Compound, Space group, System, Method, Result, measured
Ag3Sn4, "R-3m, rhombohedral", -, PBEsol, lowest optical phonon at the zone centre (negative if imaginary) 44.78 cm⁻¹, -
Heusler FeCo2Ge, "Fm-3m, cubic", uniaxial strain ∥ [111]: +1.6%, r2SCAN, lowest optical phonon at the zone centre (negative if imaginary) 202.4 cm⁻¹, -
AgZn2InSe4, I-42m, -3% biaxial strain in the (001) plane, PET-OMat-S+D3(BJ) (machine-learned potential), lowest optical phonon at the zone centre (negative if imaginary) 34.17 cm⁻¹, -
Hf2MoVN2, Pm, -, PBEsol, lowest optical phonon at the zone centre (negative if imaginary) 119.5 cm⁻¹; electron-phonon coupling constant λ 0.416; electrons' mean free path at 300 K 3.961 nm, -
monoclinic HfO2, "P2_1/c, monoclinic", -, r2SCAN, lowest optical phonon at the zone centre (negative if imaginary) 116.1 cm⁻¹; mean lattice thermal conductivity at 300 K 12.71 W/(m K); mean lattice thermal conductivity at 300 K with a single isotope of each element 12.76 W/(m K), "thermal conductivity = 1.67 W/(m K) (monoclinic, 311 K)"
AgCuIn2Te4, "I-4, tetragonal", under 4 GPa pressure, PBE0, lowest optical phonon at the zone centre (negative if imaginary) 32.62 cm⁻¹, -
Rb3VO4, "I-42m, tetragonal", at the lattice parameters of K3VO4, LDA+U, lowest optical phonon at the zone centre (negative if imaginary) -68.05 cm⁻¹; mean electronic relative permittivity 3.023; long-wavelength refractive index (mean over directions) 1.739; birefringence (extraordinary less ordinary index) 0.001, -
BeZn2S3, "P3m1, trigonal", under 1 GPa pressure, PBEsol, lowest optical phonon at the zone centre (negative if imaginary) 64.90 cm⁻¹; mean electronic relative permittivity 5.820; long-wavelength refractive index (mean over directions) 2.413; birefringence (extraordinary less ordinary index) 0.025, -